Computed values

When O atom on ethylbenzene-precovered Ru(10-15), 1.8 PhEt per nm² (1.69 nm² cell, PhEt: ethylbenzene) is calculated with RPBE//rev-vdW-DF2 (remark: the same calculation in rev-vdW-DF2 missed its lab check on clean surfaces; the clean surface's cell may differ in width), the change in adsorption energy from the clean surface (positive if weaker) is -0.23 eV.

When RhCl(CO) on O-precovered Rh(211) (15.0 O/nm²) (periodic surface cell of 1.07 square nanometres) is calculated with optB88-vdW//rev-vdW-DF2 (remark: the same calculation in rev-vdW-DF2 missed its lab check on clean surfaces; the surface itself rearranges; the layer rearranges into a higher form than its reference, and a lower one may exist; the search may have missed a lower arrangement of the layer; it binds differently on the clean surface), the change in adsorption energy from the clean surface (positive if weaker) is 1.48 eV.

We ran RPBE//rev-vdW-DF2 on Ir(C2H4)2Cp adsorbed on Ir(111) precovered with 1.9 (Cp) per nm² (periodic surface cell of 1.61 square nanometres) (remark: the same calculation in rev-vdW-DF2 missed its lab check on clean surfaces; the layer has a lower arrangement that the search missed; it binds differently on the clean surface) and found that its change in adsorption energy from the clean surface (positive if weaker) is 0.10 eV.